DFT results

Y2Ga3ScN6 in C2, No. 5 by HSE (remark: doubtful: the cell and its end members may not have kept one structure) -> energy of mixing from Y5ScN6 and Ga5ScN6 in the C2/m structure 96.66 meV/atom
Y4GaScN6 in C2/m, No. 12 by HSE (remark: doubtful: the cell and its end members may not have kept one structure) -> energy of mixing from Y5ScN6 and Ga5ScN6 in the C2/m structure 84.50 meV/atom